Calculated properties

We ran HSE06 on boron incorporated on the gallium sublattice adjacent to zinc incorporated on the gallium sublattice (BGa–ZnGa) in wurtzite GaN (charge 0, spin 1/2, about C1 symmetry, nucleus: Ga with 4 N at 1.89 to 1.95 Å, 1.94 Å from the atom with the most spin) (remark: the isotropic part lacks core polarization) and found that its gallium-69 contact hyperfine constant is -95.7 MHz and its ⁶⁹Ga anisotropic hyperfine parameter b (A∥ = a + 2b) is 0.70 MHz.